Computed values

[r2SCAN] CsAuF6 in R-3m: E_f = -1.72 eV per atom
[MS2] RuGeSi in P4/nmm (remark: doubtful: it includes the strain energy of another functional's geometry): E_f = -0.27 eV per atom
[BEEF-vdW] Ru2Co3Ni5Ag6 in P1 (remark: doubtful: it includes the strain energy of another functional's geometry): E_f = 0.35 eV per atom
[PET-OMat-S (machine-learned potential)] In4AlN3P2 in R3m: E_f = -0.07 eV per atom